DFT results

Compound	Case	Functional	Remark	Isotropic Ge-73 hyperfine coupling constant of the atom with the largest spin density, charge state +1 [MHz]
P on Ge's site with added H near the interface of pseudomorphic Si0.5Ge0.5 on Si(001)	depth in Si₀.₅Ge₀.₅ = 3.5 Å, relative to interface 1	HSE06 hybrid DFT	one site in one model; this method missed its lab check	-41.1
oxygen vacancy near the GeO₂/Ge(111) interface	3.0 Å from interface 1 in a-GeO₂, coordinated by 2 Ge	HSE06 hybrid DFT	one site in one model; this method missed its lab check	-564.1